GaAl4P5 (R3m), (11-20) slab, 5.8 Å thick layer; PBE+D4; EA: 5.3 eV
Al3AsSb2 (I-4m2); PET-OMat-S (machine-learned potential); average volume per atom: 28 Å^3/atom
ZrTiN2 (R-3m), neutral Zr-on-Ti antisite, 28-atom cell; PBE; DOS within ~0.4 eV of EF: 0.397 states/eV per atom
CoIr2Al3 (P-3m1); MACE-MPA-0 (machine-learned potential); K0: 227 GPa
ZnS (I-4m2), neutral vacancy on the zinc sublattice (V_Zn), (001) biaxial strain ε = -1%, 32-atom cell, S-rich limit; PBEsol; defect formation enthalpy ΔHf: 2.4 eV
ScInN2 (Pmmn), neutral In vacancy, 32-atom cell, from the pure elements; r²SCAN; defect formation enthalpy ΔHf: 5.2 eV
In3Ga2P3As2 (R3m), (11-20) slab, 4.1 Å thick layer; PBEsol; E_surf: 0.5 J m-2
Ru2CoSn (Fm-3m); PBE; length of lattice vector a: 6.198 Å
InGaPAs (Pm), (010) surface, 10.2 Å film; PBE; ionization energy: 5.0 eV
purple plague (AuAl2) (Fm-3m); PBE; DOS within ~0.2 eV of EF: 0.306 states/eV per atom; average Fermi velocity: 10.88 10⁵ m/s
W3Te5Se, sheet; HSE06+D3(BJ)-ATM (remark: doubtful); ionization energy: 5.0 eV
1T-HfS2 (P-3m1), two-dimensional (2D) nanosheet, 3L; HSE06@PBE; computed direct band gap: 2.975 eV
ZrTiS2Se2 (Pm); PBE (remark: doubtful); DOS within ~0.2 eV of EF: 0.137 states/eV per atom
In2AlP2As (Cm); revPBE+D3(BJ); average volume per atom: 24 Å^3/atom
HfO2 (P42/nmc), Y substituting for Hf, under +0.75% of biaxial strain in the (001) plane, 1 in 8; PBEsol (remark: doubtful: it includes the strain energy of another functional's geometry); ΔE_sub: 2.0 eV
Zr2N (P4_2/mnm), (001) slab, 8.2 Å thick layer; PBEsol; E_surf: 2.5 J m-2
corundum-type Ti2O3 (R-3c), (0001) surface, 9.3 Å film; r²SCAN; work function Φ: 3.4 eV [measured: Ti2O3 (R-3c): work function 3.9 eV (single crystal, (10-12) face, UHV cleaved)]
Zr2CSn MAX phase (P63/mmc), (11-20) surface, 6.8 Å film; PBE; work function Φ: 3.3 eV
WC-type MoC, iron-on-molybdenum substitution (Fe_Mo), x_Fe = 12.5%; PBEsol; length of lattice vector a: 2.871 Å; lattice constant c: 2.776 Å; average bond length at the dopant site (6 nearest neighbors): 2.135 Å; per-atom volume change ΔV/V0: -2.655 %
MgGeP2 (I-42d); vdW-DF-cx; formation energy: -0.3 eV per atom
Si2SnGe (P-4m2); HSE06@PBE; computed band gap: 0.6 eV
Si2CGe (R3m), (11-20) surface, 10.1 Å film; PBEsol; separation of the film's two opposite outermost atomic planes: 10.20 Å; shortest interatomic contact: 1.827 Å
L12 AgPt3; PBE; K0: 203 GPa
wurtzite AlP, neutral vacancy on the phosphorus sublattice (V_P), Al-rich limit, 36-atom supercell; LDA (remark: doubtful: it includes the strain energy of another functional's geometry); defect formation enthalpy ΔHf: 3.1 eV